First-principles data

SrSe [P6_3/mmc, hexagonal] was studied in r2SCAN+rVV10, where its electric field gradient Vzz at Sr equals -0.86 ×10²¹ V/m², its EFG asymmetry parameter η at the Sr site equals 0.00, its absolute value of the nuclear quadrupole coupling constant of strontium equals 6.37 MHz, its Sr NQR frequency ν_NQR (highest line) equals 1.06 MHz, its electric field gradient Vzz at Se equals 2.47 ×10²¹ V/m² and its EFG asymmetry parameter η at the Se site equals 0.00.

KSmP2S7 [P2_1/c, monoclinic] was studied in r2SCAN meta-GGA, where its K 3p orbital occupancy per atom equals 6.0, its occupied K 3p band center relative to the valence band maximum equals -12.87 eV, its Sm 5d orbital occupancy per atom equals 1.8, its P 3p orbital occupancy per atom equals 2.8, its S 3p orbital occupancy per atom equals 4.6 and its occupied S 3p band center relative to the valence band maximum equals -2.07 eV.

SrMn2(PO4)2 [P-1] was studied in r2SCAN+U, where its V/N equals 13.2 Å³ per atom.

CsAgZnS2 [Cmme, orthorhombic] was studied in r2SCAN+rVV10, where its V/N equals 25.6 Å³ per atom.